Simulation summary

When GaNiYb (Pnma, No. 62) is calculated with r2SCAN, the absorption of a small sphere in water (400 to 700 nm) is 20 μm²/μm³ and the absorption of a small sphere in water (700 to 1350 nm) is 5.3 μm²/μm³.
We ran r2SCAN on AlIrSc2 (P4/mmm, No. 123) and found that its absorption of a small sphere in water (400 to 700 nm) is 14 μm²/μm³ and its absorption of a small sphere in water (700 to 1350 nm) is 5.4 μm²/μm³.
When Co2ScSb (Fm-3m, No. 225) is calculated with r2SCAN, the absorption of a small sphere in water (400 to 700 nm) is 8.7 μm²/μm³ and the absorption of a small sphere in water (700 to 1350 nm) is 1.8 μm²/μm³.
When AlNb3Ta2 (Cmmm, No. 65) is calculated with r2SCAN, the absorption of a small sphere in water (400 to 700 nm) is 15 μm²/μm³ and the absorption of a small sphere in water (700 to 1350 nm) is 3.8 μm²/μm³.
When ZnZrHf2 (P4/mmm, No. 123) is calculated with r2SCAN, the absorption of a small sphere in water (400 to 700 nm) is 15 μm²/μm³ and the absorption of a small sphere in water (700 to 1350 nm) is 4.9 μm²/μm³.
We ran r2SCAN on Mn2TiHf (P4/mmm, No. 123) and found that its absorption of a small sphere in water (400 to 700 nm) is 16 μm²/μm³ and its absorption of a small sphere in water (700 to 1350 nm) is 9.9 μm²/μm³.
We ran r2SCAN on RuNiSi (Pnma, No. 62) and found that its absorption of a small sphere in water (400 to 700 nm) is 13 μm²/μm³ and its absorption of a small sphere in water (700 to 1350 nm) is 5.2 μm²/μm³.
When Bi4Pd2Ni (C2/m, No. 12) is calculated with r2SCAN, the absorption of a small sphere in water (400 to 700 nm) is 14 μm²/μm³ and the absorption of a small sphere in water (700 to 1350 nm) is 3.1 μm²/μm³.
When Zn5Zr3 (Cmmm, No. 65) is calculated with r2SCAN, the absorption of a small sphere in water (400 to 700 nm) is 14 μm²/μm³ and the absorption of a small sphere in water (700 to 1350 nm) is 5.0 μm²/μm³.
When TlNi2Y (Pmma, No. 51) is calculated with r2SCAN, the absorption of a small sphere in water (400 to 700 nm) is 17 μm²/μm³ and the absorption of a small sphere in water (700 to 1350 nm) is 5.1 μm²/μm³.
When InZn3Ca3 (C2/m, No. 12) is calculated with r2SCAN, the absorption of a small sphere in water (400 to 700 nm) is 31 μm²/μm³ and the absorption of a small sphere in water (700 to 1350 nm) is 5.0 μm²/μm³.
We ran r2SCAN on Ti8C3P2N3 (P-3m1) and found that its absorption of a small sphere in water (400 to 700 nm) is 19 μm²/μm³ and its absorption of a small sphere in water (700 to 1350 nm) is 4.4 μm²/μm³.
When BaZn4Ga2 (Cmmm) is calculated with r2SCAN, the absorption of a small sphere in water (400 to 700 nm) is 11 μm²/μm³ and the absorption of a small sphere in water (700 to 1350 nm) is 5.0 μm²/μm³.
We ran r2SCAN on Al3Au6Sr2 (R-3c, No. 167) and found that its absorption of a small sphere in water (400 to 700 nm) is 22 μm²/μm³ and its absorption of a small sphere in water (700 to 1350 nm) is 4.6 μm²/μm³.
When MgLaSi3 (Cmcm, No. 63) is calculated with r2SCAN, the absorption of a small sphere in water (400 to 700 nm) is 15 μm²/μm³ and the absorption of a small sphere in water (700 to 1350 nm) is 5.1 μm²/μm³.
When Zr3TaRu4 (R-3m) is calculated with r2SCAN, the absorption of a small sphere in water (400 to 700 nm) is 9.4 μm²/μm³ and the absorption of a small sphere in water (700 to 1350 nm) is 5.2 μm²/μm³.